First-principles data

Compound	Functional	d(Ir-F) to the leaving ligand in the reactant [Å]	Σ(Wiberg-Mayer bond orders) to the leaving ligand	Relaxed force constant of the dissociating bond [N/m]	Σq_Bader over the atoms of the leaving ligand, reactant state [e]	Vertical bond dissociation energy, electronic energy only [kJ mol⁻¹]
gas-phase reaction IrF5 → IrF4 + F	PBE0-D3(BJ)	1.877	0.61	464	-0.55	383